Relaxed structures from a DFT study of Li on Zn's site next to N on O's site in ZnO (P63mc)

They can include metastable forms, forms that only their symmetry keeps from distorting, and reference structures, such as a clean host or a free molecule. Many lattices were held, and may come from another functional. Learned potentials proposed many of the starting structures, and made any amorphous part.

A supercell with the defect (1 Li, 1 N, 69 O and 69 Zn atoms, charge -1, net moment 1 μB), relaxed in HSE06:
140
Lattice="0 11.2078 -5.2115 8.0885 -8.4059 -5.2115 -8.0885 -8.4059 -5.2115" pbc="T T T"
O -0.005 -9.343 -13.659
O -0.008 -3.73 -13.652
Zn -0.006 -7.472 -13.04
Zn -1.625 -4.666 -13.026
Zn 1.613 -4.67 -13.043
Zn -0.009 -1.861 -13.028
Zn 3.235 -1.87 -13.039
Zn -3.264 -1.839 -13.03
O -1.625 -10.27 -11.058
O 1.614 -10.275 -11.053
O -3.237 -7.48 -11.052
O -0.001 -7.479 -11.055
O 3.235 -7.472 -11.083
O 1.617 -4.67 -11.058
O 3.235 -1.869 -11.059
O 1.631 0.935 -11.058
O 4.84 0.935 -11.058
O -0.012 -13.062 -11.048
O -1.611 -4.687 -11.047
O -3.217 -1.91 -11.047
O 0.001 -1.87 -11.049
O -1.574 0.938 -11.049
N -4.852 0.932 -10.866
Zn -4.853 -0.951 -10.464
Zn -6.484 1.874 -10.47
Zn -3.222 1.874 -10.466
Zn -0.019 -14.93 -10.423
Zn -1.632 -12.132 -10.418
Zn 1.614 -12.143 -10.427
Zn -0.009 -9.346 -10.424
Zn -1.621 -6.555 -10.417
Zn 1.62 -6.543 -10.444
Zn -3.232 -3.759 -10.418
Zn -0.001 -3.738 -10.428
Zn 3.235 -3.737 -10.436
Zn -1.629 -0.928 -10.434
Zn 1.617 -0.932 -10.432
Zn 4.853 -0.932 -10.433
Zn 0.019 1.877 -10.424
Zn 3.236 1.876 -10.423
Zn 6.452 1.877 -10.425
O 3.235 -9.338 -8.459
O 1.619 -6.539 -8.459
O 4.852 -6.539 -8.459
O 3.235 -3.736 -8.459
O 1.621 -0.933 -8.456
O 4.85 -0.933 -8.456
O -1.617 -12.141 -8.443
O 1.617 -12.143 -8.445
O -3.237 -9.34 -8.44
O 0.001 -9.343 -8.447
O -4.853 -6.536 -8.437
O -1.617 -6.539 -8.441
O -6.474 -3.746 -8.436
O -3.232 -3.746 -8.437
O 0.003 -3.737 -8.448
O 6.468 -3.737 -8.448
O -4.853 -0.959 -8.442
O -1.613 -0.937 -8.448
O -6.491 1.876 -8.447
O -3.214 1.877 -8.444
O 0.012 1.871 -8.443
O 3.236 1.872 -8.446
O 6.459 1.87 -8.444
O -4.853 4.67 -8.448
O -1.609 4.676 -8.44
O 1.619 4.673 -8.442
O 4.853 4.673 -8.442
Li -4.854 -10.273 -7.979
Zn -4.853 0.933 -7.876
Zn -1.655 -10.262 -7.821
Zn 1.616 -10.271 -7.827
Zn 4.855 -10.271 -7.826
Zn -3.244 -7.51 -7.819
Zn -0.001 -7.476 -7.823
Zn 3.236 -7.471 -7.827
Zn -4.853 -4.679 -7.811
Zn -1.613 -4.677 -7.815
Zn 1.622 -4.671 -7.822
Zn 4.849 -4.671 -7.822
Zn -6.474 -1.871 -7.826
Zn -3.232 -1.871 -7.826
Zn 0.006 -1.867 -7.821
Zn 3.235 -1.87 -7.818
Zn 6.465 -1.867 -7.821
Zn -1.611 0.934 -7.827
Zn 1.623 0.93 -7.813
Zn 4.848 0.929 -7.813
Zn -3.23 3.737 -7.83
Zn 0.007 3.74 -7.814
Zn 3.236 3.744 -7.814
Zn -1.609 6.545 -7.816
Zn 1.646 6.567 -7.819
O 3.235 -1.868 -5.854
O 0.017 -7.463 -5.842
O 3.236 -7.467 -5.847
O 6.455 -7.463 -5.842
O -6.498 -7.437 -5.835
O -3.208 -7.437 -5.835
O -4.853 -4.668 -5.83
O -1.605 -4.656 -5.836
O 1.624 -4.664 -5.848
O 4.847 -4.664 -5.848
O -3.231 -1.869 -5.841
O 0.008 -1.865 -5.847
O -1.616 0.927 -5.843
O 1.62 0.926 -5.84
O -3.235 3.736 -5.845
O -0.006 3.719 -5.835
O 3.236 3.719 -5.834
O -1.619 6.536 -5.837
O 1.6 6.496 -5.835
O -0.044 9.343 -5.838
Zn -4.853 -6.553 -5.223
Zn -1.599 -6.524 -5.211
Zn 1.626 -6.522 -5.206
Zn 4.845 -6.522 -5.206
Zn -3.232 -3.737 -5.215
Zn 0.015 -3.726 -5.206
Zn 3.235 -3.72 -5.171
Zn -4.853 -0.929 -5.233
Zn -1.609 -0.94 -5.212
Zn 1.63 -0.943 -5.17
Zn 4.84 -0.943 -5.17
Zn -3.238 1.863 -5.232
Zn 0.004 1.851 -5.205
Zn 3.236 1.852 -5.2
Zn 1.615 4.647 -5.206
Zn -1.616 4.668 -5.216
Zn 0.011 7.478 -5.222
O -3.235 -3.736 -3.234
O 0 -3.735 -3.231
O 3.236 -3.734 -3.23
O -1.619 -0.937 -3.235
O 1.618 -0.934 -3.228
O -0.001 1.867 -3.229
Zn 0.037 -1.856 -2.61
Zn -1.617 0.93 -2.612
Zn 1.627 0.896 -2.608
Zn -0.005 3.729 -2.604
